tetragonal NiZnGe [P4/nmm]; DFT-r2SCAN; mean Bader basin volume (Ni): 11.8 Å³; mean Bader basin volume (Zn): 13.0 Å³; mean Bader basin volume (Ge): 17.4 Å³
SmMn2Ge2 [I4/mmm]; DFT-r2SCAN; mean Bader basin volume (Sm): 19.2 Å³; mean Bader basin volume (Mn): 14.2 Å³; mean Bader basin volume (Ge): 22.6 Å³
Cu2Cr3TiSe8 [R-3m]; DFT-r2SCAN; mean Bader basin volume (Cu): 14.8 Å³; mean Bader basin volume (Cr): 10.7 Å³; mean Bader basin volume (Ti): 9.7 Å³; mean Bader basin volume (Se): 26.5 Å³
orthorhombic NaGaGeTe₃ [Cmcm]; r2SCAN+rVV10; mean Bader basin volume (Na): 11.0 Å³; mean Bader basin volume (Ga): 16.9 Å³; mean Bader basin volume (Ge): 19.5 Å³; mean Bader basin volume (Te): 41.8 Å³
rhombohedral Ba₂SrZn₉ [R3̄m]; DFT-r2SCAN; mean Bader basin volume (Ba): 28.6 Å³; mean Bader basin volume (Sr): 21.6 Å³; mean Bader basin volume (Zn): 21.1 Å³
monoclinic LiPdAu₂O₄ [C2/m]; DFT-r2SCAN; mean Bader basin volume (Li): 2.7 Å³; mean Bader basin volume (Pd): 10.9 Å³; mean Bader basin volume (Au): 18.2 Å³; mean Bader basin volume (O): 11.1 Å³
HfTi5Fe6 [Cmmm]; DFT-r2SCAN; mean Bader basin volume (Hf): 12.8 Å³; mean Bader basin volume (Ti): 9.5 Å³; mean Bader basin volume (Fe): 16.2 Å³
Hf2Co3Zn2 [C2/m]; DFT-r2SCAN; mean Bader basin volume (Hf): 13.6 Å³; mean Bader basin volume (Co): 15.3 Å³; mean Bader basin volume (Zn): 14.0 Å³
orthorhombic SrAg₂Au₃ [Cmcm]; DFT-r2SCAN; mean Bader basin volume (Sr): 20.6 Å³; mean Bader basin volume (Ag): 20.5 Å³; mean Bader basin volume (Au): 24.8 Å³
V2MoTe5Se [Cm]; r2SCAN+rVV10; mean Bader basin volume (V): 11.3 Å³; mean Bader basin volume (Mo): 16.1 Å³; mean Bader basin volume (Te): 31.9 Å³; mean Bader basin volume (Se): 27.2 Å³
monoclinic CrF₃·2H₂O [P2₁/c]; r2SCAN+U+rVV10; mean Bader basin volume (Cr): 7.5 Å³; mean Bader basin volume (O): 15.3 Å³; mean Bader basin volume (H): 1.4 Å³; mean Bader basin volume (F): 13.8 Å³
tetragonal ZrRhIr₂ [P4/mmm]; DFT-r2SCAN; mean Bader basin volume (Zr): 11.1 Å³; mean Bader basin volume (Rh): 15.2 Å³; mean Bader basin volume (Ir): 17.6 Å³
monoclinic SrGa₂O₄ (strontium gallate) [P2₁/c]; DFT-r2SCAN; mean Bader basin volume (Sr): 17.5 Å³; mean Bader basin volume (Ga): 8.9 Å³; mean Bader basin volume (O): 16.3 Å³
cubic LaCu₃Pd₄O₁₂ [Im3̄]; r2SCAN+U; mean Bader basin volume (La): 15.9 Å³; mean Bader basin volume (Cu): 9.9 Å³; mean Bader basin volume (Pd): 11.0 Å³; mean Bader basin volume (O): 10.4 Å³
tetragonal Sc₃Au₅ [P4/mmm]; DFT-r2SCAN; mean Bader basin volume (Sc): 10.5 Å³; mean Bader basin volume (Au): 23.4 Å³
orthorhombic Hf₂ZrIrAu₂Al₃ [Amm2]; DFT-r2SCAN; mean Bader basin volume (Hf): 14.2 Å³; mean Bader basin volume (Zr): 14.2 Å³; mean Bader basin volume (Ir): 34.4 Å³; mean Bader basin volume (Au): 30.4 Å³; mean Bader basin volume (Al): 7.7 Å³
orthorhombic Y₂MgCu [Cmcm]; DFT-r2SCAN; mean Bader basin volume (Y): 21.8 Å³; mean Bader basin volume (Mg): 21.7 Å³; mean Bader basin volume (Cu): 32.9 Å³
Ta3Ni2Si [Fd-3m]; DFT-r2SCAN; mean Bader basin volume (Ta): 16.2 Å³; mean Bader basin volume (Ni): 12.3 Å³; mean Bader basin volume (Si): 12.7 Å³
monoclinic HfZrTiNi₃PdAs₄ [Pm]; DFT-r2SCAN; mean Bader basin volume (Hf): 13.3 Å³; mean Bader basin volume (Zr): 13.9 Å³; mean Bader basin volume (Ti): 10.4 Å³; mean Bader basin volume (Ni): 12.8 Å³; mean Bader basin volume (Pd): 17.9 Å³; mean Bader basin volume (As): 20.5 Å³
monoclinic Sc₆BiP₂S₃ [C2/m]; DFT-r2SCAN; mean Bader basin volume (Sc): 11.1 Å³; mean Bader basin volume (Bi): 34.2 Å³; mean Bader basin volume (P): 27.8 Å³; mean Bader basin volume (S): 26.5 Å³
orthorhombic NbRuPtCu [Pmmm]; DFT-r2SCAN; mean Bader basin volume (Nb): 12.1 Å³; mean Bader basin volume (Ru): 15.9 Å³; mean Bader basin volume (Pt): 18.4 Å³; mean Bader basin volume (Cu): 11.1 Å³
Ti4NbCo5 [P4/mmm]; DFT-r2SCAN; mean Bader basin volume (Ti): 9.9 Å³; mean Bader basin volume (Nb): 14.7 Å³; mean Bader basin volume (Co): 16.4 Å³
monoclinic La₅NiFe₄O₁₅ [C2/m]; r2SCAN+U; mean Bader basin volume (La): 17.5 Å³; mean Bader basin volume (Ni): 7.8 Å³; mean Bader basin volume (Fe): 7.1 Å³; mean Bader basin volume (O): 11.8 Å³
monoclinic Ta₃Be₂B₄ [C2/m]; DFT-r2SCAN; mean Bader basin volume (Ta): 12.3 Å³; mean Bader basin volume (Be): 2.1 Å³; mean Bader basin volume (B): 11.3 Å³
tetragonal Mg₂NiAu₄ [I4/mmm]; DFT-r2SCAN; mean Bader basin volume (Mg): 5.7 Å³; mean Bader basin volume (Ni): 13.8 Å³; mean Bader basin volume (Au): 24.0 Å³
hexagonal K₃Fe₂H₉ [P6₃/mmc]; DFT-r2SCAN; mean Bader basin volume (K): 21.5 Å³; mean Bader basin volume (Fe): 11.3 Å³; mean Bader basin volume (H): 10.9 Å³
MgAg2Zn10 [Fmmm]; DFT-r2SCAN; mean Bader basin volume (Mg): 7.6 Å³; mean Bader basin volume (Ag): 18.9 Å³; mean Bader basin volume (Zn): 16.0 Å³
tetragonal BaSr₄Ca [P4/mmm]; DFT-r2SCAN; mean Bader basin volume (Ba): 52.3 Å³; mean Bader basin volume (Sr): 51.0 Å³; mean Bader basin volume (Ca): 74.8 Å³
tetragonal Hf₂TaPt₉ [P4/mmm]; DFT-r2SCAN; mean Bader basin volume (Hf): 11.4 Å³; mean Bader basin volume (Ta): 12.0 Å³; mean Bader basin volume (Pt): 17.4 Å³
cubic Ne (neon) [Fm3̄m]; r2SCAN+rVV10; mean Bader basin volume (Ne): 16.0 Å³
C28H20Br2HgN8O2 [P-1]; r2SCAN+rVV10; mean Bader basin volume (Hg): 20.5 Å³; mean Bader basin volume (C): 9.5 Å³; mean Bader basin volume (O): 17.8 Å³; mean Bader basin volume (N): 14.9 Å³; mean Bader basin volume (H): 5.9 Å³; mean Bader basin volume (Br): 37.2 Å³
Ag2BO2F [Cmcm]; DFT-r2SCAN; mean Bader basin volume (Ag): 21.4 Å³; mean Bader basin volume (B): 1.6 Å³; mean Bader basin volume (O): 15.4 Å³; mean Bader basin volume (F): 15.1 Å³